DFT results

Fd-3m Ti2C(111) on P-6m2 InSe(0001) by r²SCAN+rVV10 → shortest distance across 2.46 Å, interface dipole -0.509 eV